According to r2SCAN, Sr interstitial in a-La2O3 (q = +2, cell-to-cell mean) (remark: not checked against measurements; a learned potential made the glass; a saddle is unconfirmed; the glass settles at the lowest site, which raises the barrier) has a barrier to migrate 10 Å from its lowest site of 6.59 eV.

According to r2SCAN+rVV10 on r2SCAN geometries, Ca interstitial in a-Si2N2O (q = 0, cell-to-cell mean) (remark: not checked against measurements; a learned potential made the glass; the guest binds to a flaw of the glass in some cells; a lower path may be missing; the glass settles at the lowest site, which raises the barrier) has a barrier to migrate 10 Å from its lowest site of 3.59 eV.

At the DD-PBE0 on r2SCAN geometries level, an interstitial Ni atom in hydrogenated amorphous silicon containing 10 at.% hydrogen (q = 0, cell-to-cell mean) (remark: not checked against measurements; a learned potential made the glass; a saddle is unconfirmed) shows a barrier to migrate 10 Å from its lowest site of 1.12 eV.

According to PBEsol on r2SCAN geometries, an extra Ir atom in amorphous Ta3N5 (charge +2, mean over cells) (remark: not checked against measurements; a learned potential made the glass; a lower path may be missing; charge or spin leaves the guest in some cells) has a barrier to migrate 10 Å from its lowest site of 2.60 eV.

At the HSE06 on r2SCAN geometries level, interstitial Fe in a-SiN:H with 20 at.% H (q = 0, cell-to-cell mean) (remark: not checked against measurements; the glass is a bond-switching model; the glass settles at the lowest site, which raises the barrier; a lower path may be missing; the guest binds to a flaw of the glass in some cells) shows a barrier to migrate 10 Å from its lowest site of 2.81 eV.

According to r2SCAN+rVV10 on r2SCAN geometries, an extra Mn atom in organosilicate glass (SiCOH) with two methyl groups to three Si (charge 0, mean over cells) (remark: not checked against measurements; the glass is a bond-switching model) has a barrier to migrate 10 Å from its lowest site of 2.17 eV.

According to r2SCAN+rVV10 on r2SCAN geometries, a single added Ni atom in borophosphosilicate glass of composition B:P:Si = 3:2:14 (q = 0, cell-to-cell mean) (remark: not checked against measurements; the glass is a bond-switching model; an electronic state is unsure) has a barrier to migrate 10 Å from its lowest site of 1.78 eV.

At the HSE06 on r2SCAN geometries level, Ni interstitial in a-InGaZnO4 (q = +2, cell-to-cell mean) (remark: not checked against measurements; a learned potential made the glass) shows a barrier to migrate 10 Å from its lowest site of 2.21 eV.